First-principles data

| Compound | Case | Method | Remark | Result |
|---|---|---|---|---|
| AlN(101̄0) surface passivated with one fluorine atom on every top-layer aluminum and one hydrogen atom on every top-layer nitrogen | etch step *Al + *NH2 + HCl(g) → *Al-Cl + NH3(g) (HCl turning NH2 into NH3; once the site has reacted with 1 HCl), supercell cross-section 0.93 nm² | HSE06-D3(BJ)//r2SCAN+rVV10 | not checked against measurements | adsorption energy ΔE_ads of the unreacted species (more negative = more strongly bound) -0.39 eV |
| Si(110), with one H on each top Si atom | etch step H2O2(g) → H2O (near the surface, with no covalent bond to it) + O (on the site's own Si and its neighbour Si), with the surface's Si-Si (the named bond) parted (the first reaction of H2O2 near the Si-Si chain bond of (*Si)(*SiH)Si(OH)2; once the site has reacted with 1 H2O), 1.25 nm² cell | RPBE//r2SCAN+rVV10 | not checked against measurements | adsorption energy ΔE_ads of the unreacted species (more negative = more strongly bound) -0.18 eV; ΔE (separated reactants → product) -4.58 eV |
| hydroxylated wurtzite ZnO(0001) with 5.6 bridging OH/nm² | reaction O-GaCl2* + H2O → O-GaCl(OH)* + HCl (co-reactant's ligand exchange; following O-H* + GaCl3 → O-GaCl2* + HCl; the grafted Ga is bonded to one O and one OH of the surface), periodic surface cell, 1.08 nm² | rev-vdW-DF2//r2SCAN+rVV10 | not checked against measurements; the polar slab has an unscreened field; the reference surface relaxed to a lower form | E_ads of the unreacted molecule (negative = bound) -1.07 eV; ΔE_rxn from the separated reactants to the separated products 1.88 eV; reaction energy for the lowest-energy site found, between separated reactants and separated products 0.51 eV |
| Ge(100)-(2×1), with one F on each dimer atom | etch step (*Ge)GeF3 + H2O(g) → *GeH + GeF3(OH)(g) (H2O breaking the last Ge-Ge back bond; once the site has reacted with 2 F2), 1.28 nm² cell | RPBE//r2SCAN+rVV10 | not checked against measurements | adsorption energy ΔE_ads of the unreacted species (more negative = more strongly bound) -0.38 eV |